First-principles data

## Co substituting for Cu at the coincidence interface of Al-terminated θ-CuAl2(001) with Ti(0001), one solute atom per 1.08 nm², matched at 3:15 surface cells, rotated by 15°, Ti strained by 0.1% and -3.6%
DFT-PBEsol results
remark: the same calculation in r2SCAN missed its lab check; an idealized interface, with no sites tried inside the Ti; the partner has distorted; the interface was relaxed in a higher electronic state; the conductor would break within itself first; the fracture surfaces are metastable
Rice-Wang change in the work of separation per solute atom (negative if embrittling) (solute on the Ti fracture surface): 2.08 eV

## (3OH + H₂O)/AlN(0001) with one adsorbate on each top-layer Al, surface O atom (bonded to H and Al; accepting an H bond from N, donating an H bond to O; level with the adsorbate-free surface's top heavy atom) beside reacted NH3 (turned into NH4 (with H from the slab, with no bond to the surface)), surface concentration Γ = 1.00 nm⁻²
r2SCAN+rVV10 results
remark: the slab has an unscreened polarization field; the surface is metastable, as it has a lower form; other products may be lower
bond length O-H: 0.98 Å
bond length O-Al: 1.75 Å
hydrogen-bond length from H to its acceptor (donated to O): 1.81 Å
hydrogen-bond length from H to its acceptor (accepted from N): 1.51 Å

## bare m-WO₃(001) surface, ordered monolayer of the phosphonic acid C6H6F9O3P (R-PO(OH)2 → RPO3H* + H*, R = 1H,1H,2H,2H-perfluorohexyl, H* on a surface anion), 1.84 molecules per square nanometre, with 1 in the computational cell
optB88-vdW on rev-vdW-DF2 geometries results
remark: not checked against measurements; protons moved, so the layer isn't quite the equation's product
reaction energy per molecule (from the uncoated surface and the gas, negative if favourable): -2.87 eV

## SiH3SiHSiH3 adsorbed on Si-terminated MnP-type RhSi(011) (axes b < a < c) precovered with 4.4 CH2CHCH2 per nm², lateral cell area: 1.58 nm²
r2SCAN+rVV10//rev-vdW-DF2 results
remark: the same calculation in rev-vdW-DF2 missed its lab check on clean surfaces; the layer rearranges into a higher form than its reference, and a lower one may exist; a pose with a barely broken bond is lower; an adsorbed state may be short-lived
formation energy (against SiH4(g) and H2(g)): -0.52 eV

## fluorinated hexagonal (wurtzite) ZnO(101̄0) with a surface F density of 11.9 nm⁻², surface O atom (bonded to 4 Zn; 1.7 Å below the adsorbate-free surface's top heavy atom) beside reacted XeF2 (split into FXe (on O) and F (on Zn)), surface concentration Γ = 0.75 nm⁻²
r2SCAN+rVV10 results
remark: the surface is metastable, as it has a lower form; other products may be lower
shortest bond length O-Zn: 1.87 Å
longest bond length O-Zn: 2.19 Å

## monoclinic HfO2 (space group P21/c), Si on Hf's site next to interstitial Cu, charge +2, spin 1/2, about C1 symmetry, nucleus: O with 1 Cu at 1.95 Å and 3 Hf at 2.13 to 2.27 Å, 1.95 Å from the atom with the most spin
DFT-HSE06 results
isotropic ¹⁷O hyperfine coupling a: -35.4 MHz
axial ¹⁷O hyperfine coupling b (A∥ = a + 2b): -14.4 MHz
quadrupole coupling eQVzz/h of ¹⁷O: -3.25 MHz
field-gradient asymmetry η: 0.77
net spin on the atom (in its Voronoi cell): 0.078 electrons
net s spin on the atom (in its PAW sphere): 0.005 electrons

## the reaction W(CO)6(g) + 6 O3(g) → W(s) + 6 CO2(g) + 6 O2(g)
ωB97M-V with measured sublimation enthalpies results
remark: this method missed its lab check
reaction enthalpy at 298 K: -26.44 eV

## single Co adatom at a square-microfacet (A-type) step on the Ag(111) surface
r2SCAN+rVV10 results
distance to the nearest Ag atom (at the step's foot): 2.58 Å
Bader charge (at the step's foot): 0.25 e
magnitude of its Hirshfeld spin moment (at the step's foot): 2.12 μB